First-principles data

With DFT-LDA, we obtain for WMoN2 [Pmm2] (+1% biaxial strain in the (010) plane) an atomic volume of 10.0 Å3/atom.